Computed values

When CrFeCoAg (F-43m) is calculated with PET-OMat-S (machine-learned potential), the C11 is 137.5 GPa, the C12 is 165.0 GPa and the C44 is 30.31 GPa. When face-centered cubic molybdenum is calculated with DFT (PBEsol) (remark: doubtful: the cell is unstable against strain in DFT), the C11 is 123.8 GPa, the C12 is 327.6 GPa and the C44 is -0.26 GPa. We ran MACE-MPA-0 (machine-learned potential) on hexagonal Ag<sub>2</sub>Hg (P6/mmm) and found that its C11 is 91.24 GPa, its C12 is 70.98 GPa, its C13 is 39.87 GPa, its C33 is 135.4 GPa and its C44 is -1.06 GPa. We ran DFT (r2SCAN) on tetragonal copper monoxide (P4<sub>2</sub>/mnm) (remark: doubtful: the cell is unstable against strain in DFT) and found that its C11 is 191.2 GPa, its C12 is 129.2 GPa, its C13 is 130.7 GPa, its C33 is 182.5 GPa and its C44 is -257.2 GPa. We ran PBE+D3(BJ) on tetragonal MgO<sub>2</sub>Sn (P4mm) (remark: doubtful: the cell is unstable against strain in DFT) and found that its C11 is 98.74 GPa, its C12 is 76.46 GPa, its C13 is 8.22 GPa, its C33 is 20.90 GPa and its C44 is -6.24 GPa. We ran PET-MAD-S 1.6 (machine-learned potential) on tetragonal Br<sub>2</sub>FNa (P4/mmm) (remark: doubtful: the cell is unstable against strain in DFT) and found that its C11 is 52.03 GPa, its C12 is -1.71 GPa, its C13 is 7.99 GPa, its C33 is 100.9 GPa and its C44 is -4.63 GPa. When tetragonal Hf<sub>2</sub>KLaS<sub>6</sub> (P4/mmm) is calculated with DFT (PBEsol) (remark: doubtful: the cell is unstable against strain in DFT), the C11 is 166.7 GPa, the C12 is 30.11 GPa, the C13 is 44.48 GPa, the C33 is 184.4 GPa and the C44 is -64.00 GPa. We ran SevenNet-l3i5 (machine-learned potential) on hexagonal AuCu<sub>2</sub>Sn (P-6m2) and found that its C11 is 86.21 GPa, its C12 is 105.2 GPa, its C13 is 69.11 GPa, its C33 is 138.9 GPa and its C44 is 20.86 GPa. We ran MACE-MPA-0 (machine-learned potential) on cubic MgMo (Pm-3m) (fixed TiMg cell) and found that its C11 is 15.10 GPa, its C12 is 72.52 GPa and its C44 is 75.66 GPa. When Sc2O3 (P-3m1) is calculated with DFT (PBE) (remark: doubtful: the cell is unstable against strain in DFT), the C11 is 278.5 GPa, the C12 is 158.4 GPa, the C13 is 121.2 GPa, the C33 is 193.4 GPa and the C44 is 85.93 GPa. We ran PET-OMAD-S (machine-learned potential) on rhombohedral CSiTa<sub>2</sub> (R-3m) and found that its C11 is 250.9 GPa, its C12 is 151.8 GPa, its C13 is 181.0 GPa, its C33 is 304.8 GPa and its C44 is -39.17 GPa. We ran PET-OMAD-S (machine-learned potential) on Ta2MoHg (Fm-3m) (remark: doubtful: the cell is unstable against strain in DFT) and found that its C11 is 175.2 GPa, its C12 is 217.3 GPa and its C44 is 39.15 GPa. We ran PET-OMat-S (machine-learned potential) on rhombohedral CoFe<sub>2</sub>Pt (R3m) and found that its C11 is 268.8 GPa, its C12 is 136.5 GPa, its C13 is 138.1 GPa, its C33 is 283.2 GPa and its C44 is -35.59 GPa. We ran PET-OMAD-S (machine-learned potential) on cubic InPb (Pm-3m) (fixed LiPb cell) and found that its C11 is 134.4 GPa, its C12 is 143.0 GPa and its C44 is 46.40 GPa. We ran PET-OMat-S (machine-learned potential) on tetragonal La<sub>2</sub>RhZn (P4/mmm) and found that its C11 is 93.34 GPa, its C12 is 46.78 GPa, its C13 is 43.40 GPa, its C33 is 75.52 GPa and its C44 is -11.57 GPa. When LaBi₂AlO₆ (R3, No. 146) is calculated with PET-OMat-S (machine-learned potential), the C11 is 136.2 GPa, the C12 is 133.9 GPa, the C13 is 48.85 GPa, the C33 is 111.6 GPa and the C44 is 13.17 GPa.